- gaseous TiCl2(OEt), name: dichloro(ethoxo)titanium: binary-encounter-Bethe (BEB) theory on G0W0 levels//ωB97X-D3(BJ) (remark: not checked against measurements) electron-impact ionization rate coefficient (Maxwellian electrons, kT = 2 eV) 3.4e-16 m³/s, electron-impact ionization rate coefficient (Maxwellian electrons, kT = 3 eV) 3.2e-15 m³/s, electron-impact ionization rate coefficient (Maxwellian electrons, kT = 5 eV) 2.2e-14 m³/s, electron-impact ionization rate coefficient (Maxwellian electrons, kT = 10 eV) 1.2e-13 m³/s
- gaseous As(iPr)Cl2, name: dichloro(isopropyl)arsine: binary-encounter-Bethe (BEB) theory on G0W0 levels//ωB97X-D3(BJ) (remark: not checked against measurements) electron-impact ionization rate coefficient (Maxwellian electrons, kT = 2 eV) 4.3e-16 m³/s, electron-impact ionization rate coefficient (Maxwellian electrons, kT = 3 eV) 3.8e-15 m³/s, electron-impact ionization rate coefficient (Maxwellian electrons, kT = 5 eV) 2.6e-14 m³/s, electron-impact ionization rate coefficient (Maxwellian electrons, kT = 10 eV) 1.4e-13 m³/s
- gaseous Se(vinyl), name: vinylselenium: binary-encounter-Bethe (BEB) theory on G0W0 levels//ωB97X-D3(BJ) (remark: not checked against measurements) electron-impact ionization rate coefficient (Maxwellian electrons, kT = 2 eV) 5.2e-16 m³/s, electron-impact ionization rate coefficient (Maxwellian electrons, kT = 3 eV) 3.4e-15 m³/s, electron-impact ionization rate coefficient (Maxwellian electrons, kT = 5 eV) 1.8e-14 m³/s, electron-impact ionization rate coefficient (Maxwellian electrons, kT = 10 eV) 8.1e-14 m³/s
- gaseous AlH(SH), name: hydrido(sulfanyl)aluminium: binary-encounter-Bethe (BEB) theory on G0W0 levels//ωB97X-D3(BJ) (remark: not checked against measurements) electron-impact ionization rate coefficient (Maxwellian electrons, kT = 2 eV) 5.4e-16 m³/s, electron-impact ionization rate coefficient (Maxwellian electrons, kT = 3 eV) 3.5e-15 m³/s, electron-impact ionization rate coefficient (Maxwellian electrons, kT = 5 eV) 1.8e-14 m³/s, electron-impact ionization rate coefficient (Maxwellian electrons, kT = 10 eV) 7.7e-14 m³/s
- gaseous Mg(EtCp)(OH), name: (ethylcyclopentadienyl)(hydroxo)magnesium: binary-encounter-Bethe (BEB) theory on G0W0 levels//ωB97X-D3(BJ) (remark: not checked against measurements) electron-impact ionization rate coefficient (Maxwellian electrons, kT = 2 eV) 8e-16 m³/s, electron-impact ionization rate coefficient (Maxwellian electrons, kT = 3 eV) 5.6e-15 m³/s, electron-impact ionization rate coefficient (Maxwellian electrons, kT = 5 eV) 3.3e-14 m³/s, electron-impact ionization rate coefficient (Maxwellian electrons, kT = 10 eV) 1.6e-13 m³/s
- gaseous SbEt, name: ethylantimony: binary-encounter-Bethe (BEB) theory on G0W0 levels//ωB97X-D3(BJ) (remark: not checked against measurements) electron-impact ionization rate coefficient (Maxwellian electrons, kT = 2 eV) 8.5e-16 m³/s, electron-impact ionization rate coefficient (Maxwellian electrons, kT = 3 eV) 5e-15 m³/s, electron-impact ionization rate coefficient (Maxwellian electrons, kT = 5 eV) 2.4e-14 m³/s, electron-impact ionization rate coefficient (Maxwellian electrons, kT = 10 eV) 1e-13 m³/s
- gaseous MnBr(CO)3, name: bromotricarbonylmanganese: binary-encounter-Bethe (BEB) theory on Hartree-Fock orbitals with an ωB97M-V threshold (remark: not checked against measurements; its ionization threshold is unsure) electron-impact ionization rate coefficient (Maxwellian electrons, kT = 2 eV) 3.8e-16 m³/s, electron-impact ionization rate coefficient (Maxwellian electrons, kT = 3 eV) 2.8e-15 m³/s, electron-impact ionization rate coefficient (Maxwellian electrons, kT = 5 eV) 1.7e-14 m³/s
- gaseous GeFI, name: fluoroiodogermylene: binary-encounter-Bethe (BEB) theory on G0W0 levels//ωB97X-D3(BJ) (remark: not checked against measurements) electron-impact ionization rate coefficient (Maxwellian electrons, kT = 2 eV) 4.5e-16 m³/s, electron-impact ionization rate coefficient (Maxwellian electrons, kT = 3 eV) 3.3e-15 m³/s, electron-impact ionization rate coefficient (Maxwellian electrons, kT = 5 eV) 1.9e-14 m³/s, electron-impact ionization rate coefficient (Maxwellian electrons, kT = 10 eV) 8.3e-14 m³/s
- gaseous BMe3, name: trimethylborane: binary-encounter-Bethe (BEB) theory on G0W0 levels//ωB97X-D3(BJ) (remark: not checked against measurements) electron-impact ionization rate coefficient (Maxwellian electrons, kT = 2 eV) 1.7e-16 m³/s, electron-impact ionization rate coefficient (Maxwellian electrons, kT = 3 eV) 1.8e-15 m³/s, electron-impact ionization rate coefficient (Maxwellian electrons, kT = 5 eV) 1.4e-14 m³/s, electron-impact ionization rate coefficient (Maxwellian electrons, kT = 10 eV) 7.8e-14 m³/s
- gaseous AlMe(OEt), name: ethoxo(methyl)aluminium: binary-encounter-Bethe (BEB) theory on G0W0 levels//ωB97X-D3(BJ) (remark: not checked against measurements) electron-impact ionization rate coefficient (Maxwellian electrons, kT = 2 eV) 6.1e-16 m³/s, electron-impact ionization rate coefficient (Maxwellian electrons, kT = 3 eV) 3.9e-15 m³/s, electron-impact ionization rate coefficient (Maxwellian electrons, kT = 5 eV) 2.2e-14 m³/s, electron-impact ionization rate coefficient (Maxwellian electrons, kT = 10 eV) 1.1e-13 m³/s
- gaseous GaMe2(NHMe), name: dimethyl(methylamido)gallium: binary-encounter-Bethe (BEB) theory on G0W0 levels//ωB97X-D3(BJ) (remark: not checked against measurements) electron-impact ionization rate coefficient (Maxwellian electrons, kT = 2 eV) 4.6e-16 m³/s, electron-impact ionization rate coefficient (Maxwellian electrons, kT = 3 eV) 3.5e-15 m³/s, electron-impact ionization rate coefficient (Maxwellian electrons, kT = 5 eV) 2.2e-14 m³/s, electron-impact ionization rate coefficient (Maxwellian electrons, kT = 10 eV) 1.1e-13 m³/s
- gaseous SiCl3(Me-amd), name: trichloro(N,N'-dimethylacetamidinato)silane: binary-encounter-Bethe (BEB) theory on G0W0 levels//ωB97X-D3(BJ) (remark: not checked against measurements) electron-impact ionization rate coefficient (Maxwellian electrons, kT = 2 eV) 6.5e-16 m³/s, electron-impact ionization rate coefficient (Maxwellian electrons, kT = 3 eV) 5.6e-15 m³/s, electron-impact ionization rate coefficient (Maxwellian electrons, kT = 5 eV) 3.8e-14 m³/s, electron-impact ionization rate coefficient (Maxwellian electrons, kT = 10 eV) 2e-13 m³/s
- gaseous Cu(CNMe), name: (methyl isocyanide)copper: binary-encounter-Bethe (BEB) theory on G0W0 levels//ωB97X-D3(BJ) (remark: not checked against measurements) electron-impact ionization rate coefficient (Maxwellian electrons, kT = 2 eV) 2.5e-15 m³/s, electron-impact ionization rate coefficient (Maxwellian electrons, kT = 3 eV) 9e-15 m³/s, electron-impact ionization rate coefficient (Maxwellian electrons, kT = 5 eV) 3.1e-14 m³/s, electron-impact ionization rate coefficient (Maxwellian electrons, kT = 10 eV) 1e-13 m³/s
- gaseous TeCl, name: tellurium monochloride: binary-encounter-Bethe (BEB) theory on G0W0 levels//ωB97X-D3(BJ) (remark: not checked against measurements) electron-impact ionization rate coefficient (Maxwellian electrons, kT = 2 eV) 5.7e-16 m³/s, electron-impact ionization rate coefficient (Maxwellian electrons, kT = 3 eV) 3.7e-15 m³/s, electron-impact ionization rate coefficient (Maxwellian electrons, kT = 5 eV) 1.9e-14 m³/s, electron-impact ionization rate coefficient (Maxwellian electrons, kT = 10 eV) 8.1e-14 m³/s
- gaseous Mo(CO)5(NMe3), name: pentacarbonyl(trimethylamine)molybdenum: binary-encounter-Bethe (BEB) theory on G0W0 levels//ωB97X-D3(BJ) (remark: not checked against measurements) electron-impact ionization rate coefficient (Maxwellian electrons, kT = 2 eV) 1.6e-15 m³/s, electron-impact ionization rate coefficient (Maxwellian electrons, kT = 3 eV) 8.8e-15 m³/s, electron-impact ionization rate coefficient (Maxwellian electrons, kT = 5 eV) 4.6e-14 m³/s, electron-impact ionization rate coefficient (Maxwellian electrons, kT = 10 eV) 2.2e-13 m³/s
- gaseous Ta(iPr)Cl4, name: tetrachloro(isopropyl)tantalum: binary-encounter-Bethe (BEB) theory on G0W0 levels//ωB97X-D3(BJ) (remark: not checked against measurements) electron-impact ionization rate coefficient (Maxwellian electrons, kT = 2 eV) 5e-16 m³/s, electron-impact ionization rate coefficient (Maxwellian electrons, kT = 3 eV) 4.8e-15 m³/s, electron-impact ionization rate coefficient (Maxwellian electrons, kT = 5 eV) 3.5e-14 m³/s, electron-impact ionization rate coefficient (Maxwellian electrons, kT = 10 eV) 1.9e-13 m³/s
- gaseous TiCl(OMe)2, name: chlorodimethoxotitanium: binary-encounter-Bethe (BEB) theory on Hartree-Fock orbitals with an ωB97M-V threshold (remark: not checked against measurements) electron-impact ionization rate coefficient (Maxwellian electrons, kT = 2 eV) 3e-16 m³/s, electron-impact ionization rate coefficient (Maxwellian electrons, kT = 3 eV) 2.4e-15 m³/s, electron-impact ionization rate coefficient (Maxwellian electrons, kT = 5 eV) 1.7e-14 m³/s, electron-impact ionization rate coefficient (Maxwellian electrons, kT = 10 eV) 9.3e-14 m³/s
- gaseous Ti(iPr)(OMe)3, name: isopropyltrimethoxotitanium: binary-encounter-Bethe (BEB) theory on G0W0 levels//ωB97X-D3(BJ) (remark: not checked against measurements) electron-impact ionization rate coefficient (Maxwellian electrons, kT = 2 eV) 7.1e-16 m³/s, electron-impact ionization rate coefficient (Maxwellian electrons, kT = 3 eV) 5.6e-15 m³/s, electron-impact ionization rate coefficient (Maxwellian electrons, kT = 5 eV) 3.6e-14 m³/s, electron-impact ionization rate coefficient (Maxwellian electrons, kT = 10 eV) 1.9e-13 m³/s
- gaseous pyrimidine: binary-encounter-Bethe (BEB) theory on G0W0 levels//ωB97X-D3(BJ) (remark: not checked against measurements) electron-impact ionization rate coefficient (Maxwellian electrons, kT = 2 eV) 2.6e-16 m³/s, electron-impact ionization rate coefficient (Maxwellian electrons, kT = 3 eV) 2.2e-15 m³/s, electron-impact ionization rate coefficient (Maxwellian electrons, kT = 5 eV) 1.5e-14 m³/s, electron-impact ionization rate coefficient (Maxwellian electrons, kT = 10 eV) 8e-14 m³/s
- gaseous BCl3(OH2), name: aquatrichloroboron: binary-encounter-Bethe (BEB) theory on G0W0 levels//ωB97X-D3(BJ) (remark: not checked against measurements) electron-impact ionization rate coefficient (Maxwellian electrons, kT = 2 eV) 2.8e-16 m³/s, electron-impact ionization rate coefficient (Maxwellian electrons, kT = 3 eV) 2.7e-15 m³/s, electron-impact ionization rate coefficient (Maxwellian electrons, kT = 5 eV) 1.9e-14 m³/s, electron-impact ionization rate coefficient (Maxwellian electrons, kT = 10 eV) 1e-13 m³/s
- gaseous ScCp2Br, name: bromobis(cyclopentadienyl)scandium: binary-encounter-Bethe (BEB) theory on G0W0 levels//ωB97X-D3(BJ) (remark: not checked against measurements) electron-impact ionization rate coefficient (Maxwellian electrons, kT = 2 eV) 1.5e-15 m³/s, electron-impact ionization rate coefficient (Maxwellian electrons, kT = 3 eV) 1e-14 m³/s, electron-impact ionization rate coefficient (Maxwellian electrons, kT = 5 eV) 5.5e-14 m³/s, electron-impact ionization rate coefficient (Maxwellian electrons, kT = 10 eV) 2.5e-13 m³/s
- gaseous MoF3Cl2, name: dichlorotrifluoromolybdenum: binary-encounter-Bethe (BEB) theory on Hartree-Fock orbitals with an ωB97M-V threshold (remark: not checked against measurements; its ionization threshold is unsure) electron-impact ionization rate coefficient (Maxwellian electrons, kT = 2 eV) 1e-16 m³/s, electron-impact ionization rate coefficient (Maxwellian electrons, kT = 3 eV) 1.1e-15 m³/s, electron-impact ionization rate coefficient (Maxwellian electrons, kT = 5 eV) 9.2e-15 m³/s
- gaseous CdO, name: cadmium monoxide: binary-encounter-Bethe (BEB) theory on G0W0 levels//ωB97X-D3(BJ) (remark: not checked against measurements; spin-contaminated) electron-impact ionization rate coefficient (Maxwellian electrons, kT = 2 eV) 2.8e-16 m³/s, electron-impact ionization rate coefficient (Maxwellian electrons, kT = 3 eV) 1.8e-15 m³/s, electron-impact ionization rate coefficient (Maxwellian electrons, kT = 5 eV) 9.8e-15 m³/s, electron-impact ionization rate coefficient (Maxwellian electrons, kT = 10 eV) 4.6e-14 m³/s
- gaseous ScCl2(OMe), name: dichloro(methoxo)scandium: binary-encounter-Bethe (BEB) theory on G0W0 levels//ωB97X-D3(BJ) (remark: not checked against measurements) electron-impact ionization rate coefficient (Maxwellian electrons, kT = 2 eV) 3e-16 m³/s, electron-impact ionization rate coefficient (Maxwellian electrons, kT = 3 eV) 2.9e-15 m³/s, electron-impact ionization rate coefficient (Maxwellian electrons, kT = 5 eV) 2e-14 m³/s, electron-impact ionization rate coefficient (Maxwellian electrons, kT = 10 eV) 1.1e-13 m³/s
- gaseous SiMe2(CF3), name: dimethyl(trifluoromethyl)silicon: binary-encounter-Bethe (BEB) theory on G0W0 levels//ωB97X-D3(BJ) (remark: not checked against measurements) electron-impact ionization rate coefficient (Maxwellian electrons, kT = 2 eV) 2.7e-16 m³/s, electron-impact ionization rate coefficient (Maxwellian electrons, kT = 3 eV) 2.1e-15 m³/s, electron-impact ionization rate coefficient (Maxwellian electrons, kT = 5 eV) 1.4e-14 m³/s, electron-impact ionization rate coefficient (Maxwellian electrons, kT = 10 eV) 8.3e-14 m³/s
- gaseous Pt(C2H4)(CO)2, name: dicarbonyl(ethylene)platinum: binary-encounter-Bethe (BEB) theory on G0W0 levels//ωB97X-D3(BJ) (remark: not checked against measurements) electron-impact ionization rate coefficient (Maxwellian electrons, kT = 2 eV) 6.4e-16 m³/s, electron-impact ionization rate coefficient (Maxwellian electrons, kT = 3 eV) 4.5e-15 m³/s, electron-impact ionization rate coefficient (Maxwellian electrons, kT = 5 eV) 2.7e-14 m³/s, electron-impact ionization rate coefficient (Maxwellian electrons, kT = 10 eV) 1.3e-13 m³/s
- gaseous OsO3, name: osmium trioxide: binary-encounter-Bethe (BEB) theory on G0W0 levels//ωB97X-D3(BJ) (remark: not checked against measurements) electron-impact ionization rate coefficient (Maxwellian electrons, kT = 2 eV) 8.5e-17 m³/s, electron-impact ionization rate coefficient (Maxwellian electrons, kT = 3 eV) 9.5e-16 m³/s, electron-impact ionization rate coefficient (Maxwellian electrons, kT = 5 eV) 7.9e-15 m³/s, electron-impact ionization rate coefficient (Maxwellian electrons, kT = 10 eV) 4.9e-14 m³/s
- gaseous CoCl2(NCMe), name: (acetonitrile)dichlorocobalt: binary-encounter-Bethe (BEB) theory on G0W0 levels//ωB97X-D3(BJ) (remark: not checked against measurements) electron-impact ionization rate coefficient (Maxwellian electrons, kT = 2 eV) 3.9e-16 m³/s, electron-impact ionization rate coefficient (Maxwellian electrons, kT = 3 eV) 3.3e-15 m³/s, electron-impact ionization rate coefficient (Maxwellian electrons, kT = 5 eV) 2.1e-14 m³/s, electron-impact ionization rate coefficient (Maxwellian electrons, kT = 10 eV) 1.1e-13 m³/s
- gaseous CH3CF2CH3, name: 2,2-difluoropropane: binary-encounter-Bethe (BEB) theory on G0W0 levels//ωB97X-D3(BJ) (remark: not checked against measurements) electron-impact ionization rate coefficient (Maxwellian electrons, kT = 2 eV) 4.9e-17 m³/s, electron-impact ionization rate coefficient (Maxwellian electrons, kT = 3 eV) 6.9e-16 m³/s, electron-impact ionization rate coefficient (Maxwellian electrons, kT = 5 eV) 6.8e-15 m³/s, electron-impact ionization rate coefficient (Maxwellian electrons, kT = 10 eV) 4.9e-14 m³/s
- gaseous TaH3, name: tantalum trihydride: binary-encounter-Bethe (BEB) theory on Hartree-Fock orbitals with an ωB97M-V threshold (remark: not checked against measurements) electron-impact ionization rate coefficient (Maxwellian electrons, kT = 2 eV) 4.2e-16 m³/s, electron-impact ionization rate coefficient (Maxwellian electrons, kT = 3 eV) 2.8e-15 m³/s, electron-impact ionization rate coefficient (Maxwellian electrons, kT = 5 eV) 1.5e-14 m³/s
- gaseous Ir(CO)3, name: tricarbonyliridium: binary-encounter-Bethe (BEB) theory on G0W0 levels//ωB97X-D3(BJ) (remark: not checked against measurements) electron-impact ionization rate coefficient (Maxwellian electrons, kT = 2 eV) 7.2e-16 m³/s, electron-impact ionization rate coefficient (Maxwellian electrons, kT = 3 eV) 4.4e-15 m³/s, electron-impact ionization rate coefficient (Maxwellian electrons, kT = 5 eV) 2.3e-14 m³/s, electron-impact ionization rate coefficient (Maxwellian electrons, kT = 10 eV) 1.1e-13 m³/s
- gaseous Ir(CO)(CNMe), name: carbonyl(methyl isocyanide)iridium: binary-encounter-Bethe (BEB) theory on G0W0 levels//ωB97X-D3(BJ) (remark: not checked against measurements) electron-impact ionization rate coefficient (Maxwellian electrons, kT = 2 eV) 1.6e-15 m³/s, electron-impact ionization rate coefficient (Maxwellian electrons, kT = 3 eV) 8.3e-15 m³/s, electron-impact ionization rate coefficient (Maxwellian electrons, kT = 5 eV) 3.8e-14 m³/s, electron-impact ionization rate coefficient (Maxwellian electrons, kT = 10 eV) 1.5e-13 m³/s